DFT results

PBEsol gives a 6-atom Cu cluster on Mo(110) (unreacted with the surface) (remark: the same calculation in r2SCAN+rVV10 missed its lab check) an energy of the heaped or upright form less the flat-lying form of 1.03 eV.
harmonic transition-state theory on r²SCAN+rVV10//rev-vdW-DF2 predicts that the conversion of adsorbed Ir(C2H5)(CO)3 and adsorbed hydrogen into adsorbed Ir(CO)3 and adsorbed C2H6 on Ir(111) (remark: the same calculation in rev-vdW-DF2 missed its lab check on barriers; a ligand is bound by another atom than usual; the barrier may be far too high, as the path may not begin at the reactant's lowest pose; only an estimate, as no saddle converged) has a log10(kf/s⁻¹) at 200 °C, per site at unit coverages of -0.6, a log10(kf/s⁻¹) at 300 °C, per site at unit coverages of 1.9 and a log10(kf/s⁻¹) at 400 °C, per site at unit coverages of 3.7.
LAK + Boltzmann transport with a constant mean free path predicts that Ag4 Sb2 Sr1 (R-3m) (crystal structure from r2SCAN) (remark: the same calculation in r2SCAN missed its lab check; the mean Hall coefficient's sign depends on the scattering that is assumed) has an ordinary Hall effect (OHE) coefficient in a weak a-axis magnetic field at 295 K (negative for electrons) of -46.7 ×10⁻¹⁰ m³/C, an initial slope dρ_H/dB of the ordinary Hall resistivity at 295 K for B ∥ c (negative if electron-like) of 43.7 ×10⁻¹⁰ m³/C and a direction-averaged ordinary low-field Hall coefficient RH at 295 K (negative for electrons) of -16.6 ×10⁻¹⁰ m³/C.
r²SCAN + Landauer transport predicts that the bcc Mo(110) / Al-terminated θ-CuAl2(110) junction (bottom-to-top order, 15:5 surface-cell match, maximum strain 2.8%, 2° twist between close-packed rows of successive crystals) (remark: this method missed its lab check on sharp joins of pure metals; an idealized interface; may not be converged) has an ASR (area-specific resistance) of 1.28 fΩ m², a mean reflection coefficient for electrons arriving from the bottom Mo layer of 62.6 %, an average reflection probability of electrons arriving from the overlying CuAl2 of 49.7 % and a Landauer conductance per unit area of 0.4380 ×10¹⁵ S/m².
r²SCAN+rVV10 gives Sc-substituted GaN in the layered hexagonal phase, kept flat, with Sc at 41.7% cation-site occupancy (0 GPa, Ga28Sc20N48 quasirandom supercell, single configuration) a cell volume divided by the number of cation sites of 23.78 Å^3 and a c-to-a ratio of 1.295.
r2SCAN predicts that a Ga atom (bonded to 5 O at 1.87 to 2.03 Å) in amorphous oxide with a metal composition of In:Ga:Zn = 2:3:1 (quenched structure 1, no defects) (remark: such values missed their lab check; a learned potential made the glass) has a ⁷¹Ga quadrupolar coupling constant C_Q of 27.5 MHz and an electric-field-gradient (EFG) asymmetry η of 0.32.
r²SCAN with HSE06 band edges + a polaron self-interaction correction predicts that a Zr dopant on a Ge site in rutile germanium dioxide (P42/mnm) (under the most favourable growth conditions for the dopant, Δμ_Zr = -5.92 eV and Δμ_Ge = 0 eV relative to the elemental phases) (remark: not checked against measurements) has a formation energy (charge +1, Fermi level at VBM) of 1.51 eV.
HSE06 + transition-state theory with a kT/h prefactor gives a silicon dangling bond back-bonded to three nitrogen atoms near the interface of Si3N4 on polar Al0.25Ga0.75N faces (1.0 Å into the amorphous Si3N4 from interface 2, the N face, (000-1), of Al0.25Ga0.75N against Si3N4, total charge +1, reaction: Si-H + H on an anion → bare Si + H2) (remark: one path at one site in one model; the bonds that change differ from those named; not checked against measurements) a log10 kf (kf in s⁻¹, ZPE-corrected) at 125 °C of -9.1 and a log10 kf (kf in s⁻¹, ZPE-corrected) at 400 °C of 0.1.
LDA gives Ba-substituted perovskite SrTiO3 (3 Ba on Sr sites per 4 formula units) (lowest arrangement found, (111) film at 0% biaxial strain, space group Pm, pseudocubic axes a ≤ b ≤ c) (remark: the same calculation in PBEsol on the r2SCAN+rVV10 structure missed its lab check; for one orientation of the dopants) a clamped-ion permittivity ε∞,a of 6.34, an optical dielectric constant along the b axis of 6.27 and a high-frequency dielectric constant along c of 6.27.
r²SCAN+rVV10 gives Lu-doped orthorhombic Pbcn Hf0.5Zr0.5O2 with 6.25% of cation sites doped and charge-compensating O vacancies on 1.56% of O sites (0 GPa, Hf15Zr15Lu2O63 quasirandom supercell, single configuration) an ECN of Lu of 5.4, an average bond distance of Lu to its bonded neighbors of 2.172 angstrom, an ECN of Hf of 5.8, an average bond distance of Hf to its bonded neighbors of 2.083 angstrom, an ECN of Zr of 5.6 and an average bond distance of Zr to its bonded neighbors of 2.089 angstrom.
r²SCAN+rVV10 gives NO adsorbed on Si(111), with one CH3 on each top Si atom (coverage 0.87 per nm², intact) (remark: not checked against measurements; the gap nearly closes, so it's sensitive to the cell and method; at best metastable, as a reacted form is lower in r2SCAN+rVV10) a binding energy to the surface (negative if bound) of -0.11 eV.
LDA on PBEsol geometries gives randomly distributed substitutional H on N sites in ditungsten nitride (I41/amd) (N-site fraction 9%, overall site fraction 3.1/100) a N(EF) of 0.50 states/(eV atom).
HISS gives interstitial O in α-quartz SiO2 (P3221) (net spin 0 μB at charge 0 and 1 μB at charge -1) (remark: a lower electronic state was found; such values missed their lab check) a Franck–Condon shift dFC in charge state 0, from the geometry of charge state -1 of 4.10 eV.
PBEsol gives the (102)[010] STGB in rutile SnO2 (remark: not checked against measurements) a separation work of 2.33 J/m².
r²SCAN+rVV10 in VASP predicts that AlMe2Cl adsorbed on bare TiC(100) (coverage 0.82 per nm², intact) (remark: this method missed its lab check; counts from the monomer, though the vapour can be largely dimers) has a binding energy to the surface (negative if bound) of -2.11 eV.
LAK on r²SCAN geometries gives an O atom (bonded to 3 In and 1 Zn; 2.62 Å from the defect) at interstitial H (charge -1; as H on metal; nearest metals In at 1.8 Å, In at 2.1 Å, Zn at 2.5 Å, Ga at 2.5 Å and Zn at 3.2 Å) in amorphous oxide with a metal composition of In:Ga:Zn = 4:2:3 (remark: such values missed their lab check; a learned potential made the glass; usually not the lowest form at this charge) an electric quadrupole coupling constant C_Q of the O-17 nucleus of 3.56 MHz.
rev-vdW-DF2//r²SCAN+rVV10 gives the reaction thiophene → C4H4S* (with its ring open) on bare Cu(111) surface (0.88 nm² surface unit cell) (remark: not checked against measurements) an adsorbed-product state energy with respect to the isolated reactants of -0.33 eV.
CCSD(T)//ωB97X-D3(BJ) gives the gas-phase dissociative ionization e⁻ + SiMe(OMe)2 → SiMe(OMe)⁺ + OCH3 + 2 e⁻ (remark: not checked against measurements) a thermodynamic threshold energy at 0 K of 11.32 eV.
r²SCAN + T-matrix and Boltzmann transport gives a H dopant on a P site in zinc-blende gallium phosphide (F-43m) (neutral, off-site H, vacancy–interstitial-like, defect concentration 1×10²⁰ cm⁻³) (remark: this method missed its lab check) a κph at 300 K for a 20 nm phonon-boundary scattering length of 5.34 W m-1 K-1, a κph at 300 K for a 100 nm phonon-boundary scattering length of 9.82 W m-1 K-1 and a κph at 300 K for a 1000 nm phonon-boundary scattering length of 17.3 W m-1 K-1.
r²SCAN on r²SCAN+rVV10 geometries gives reacted Si2Cl6 (split into 2 × Cl2Si (on Rh) and 2 × Cl (on Rh)) on bare Rh(111) (coverage 1.01 per nm²) (remark: other products may be lower) a work function with the adsorbate present of 5.25 eV.
rev-vdW-DF2//r²SCAN+rVV10 gives the reaction RuO4 → RuO3* + O* at a full inhibitor layer of pyridine (bound by pyridine → pyridine*; 2.5 per nm²) on bare Ru(0001) surface (1.57 nm² surface unit cell) (remark: not checked against measurements; an unconfirmed saddle; its electronic state is in doubt; other bonds change too) a ΔETS (vs. separated reactants) of -2.56 eV and a change in transition-state energy on inhibition, inhibited minus uninhibited, most favourable site on each surface of 1.97 eV.
r²SCAN-D4//ωB97X-D3(BJ) gives the gas-phase dissociative electron attachment e⁻ + NbMe2 → NbMe + CH3⁻ (remark: not checked against measurements) a thermodynamic threshold energy at 0 K of 2.75 eV.
r2SCAN gives Gd on Zr's site in HfZrO4 (P-1) (an ordered alloy) a shortest Gd–O bond length, q = +1 of 2.19 angstrom, a displacement of Gd from the lattice site in charge state +1 of 0.19 angstrom, a shortest Gd–O bond length, q = 0 of 2.19 angstrom and a displacement of Gd from the lattice site in charge state 0 of 0.12 angstrom.
ωB97M-V/SMD//B3LYP-D4 gives Si(OH)2F–OSiH3 + H2O (aqueous Si–O cleavage assisted by HF, SiO2 cluster model) (3 extra explicit H2O, [etchant] = 1 M, associative pathway) (remark: this method missed its lab check) an overall free-energy barrier ΔG‡ (25 °C, largest climb from the reactants or any earlier minimum) of 67.1 kJ mol⁻¹, a log10 of the reaction rate per bond in 1/s from the Eyring equation at 25 °C with 1 M etchant of 1.0 and a base-10 logarithm of the second-order rate constant per bond in L/(mol·s) from the Eyring equation at 25 °C and infinite dilution of 1.0.